compound  space group  case  method  remark  calculated band-gap energy [eV]  experiment
Cu2MnCl4  I-4  -  GW (G0W0 from HSE06)  -  3.67  -
CoPtNi2Si4  I4mm  -2.4% biaxial strain in the (001) plane  HSE06  -  0.00  -
HfZrV4  No. 8  in the ZrTaV4 lattice  r²SCAN+SOC  -  0.00  -
V2MoO6  P-31m  +1.2% biaxial strain in the (0001) plane  r²SCAN  -  0.00  -
Co2ZrSi2  No. 139  (100) biaxial strain, ε = +3%  PBEsol  -  0.00  -
Cs2MnF6  P-3m1  +2% biaxial strain in the (0001) plane  r²SCAN  -  3.47  -
Hf2TiS5Se  No. 156  -  HSE06+D3(BJ)  doubtful  0.72  -
C2N2O6S2  C2/c  -  rVV10  -  3.69  -
PuRu  No. 221  ε_[110] = +2.4%, uniaxial  AM05  doubtful  0.00  -
Co5Al6  Immm  -  PBEsol  -  0.00  -
Sn3HfSSe7  No. 8  ε_[010] = -0.5%, uniaxial  HSE06  -  0.51  -
Ga2Se3  No. 169  (10-10) biaxial strain, ε = -0.5%  HSE06  -  1.98  unstrained Ga2Se3 (phase not stated): band gap = 2.0 eV
LaSF  No. 129  (001) biaxial strain, ε = +1%  PBEsol  -  1.35  unstrained LaSF (tetragonal, PbFCl type, P4/nmm): optical gap = 3.0 eV (diffuse reflectance)
Rb4Ta3NbO12  No. 229  -  r²SCAN  -  2.28  -
C10Br8N2  No. 14  -  rVV10  -  2.11  -
Sn4Se3SC4N4F4  No. 6  (001) biaxial strain, ε = -1.5%  evGW0@r²SCAN  -  4.26  -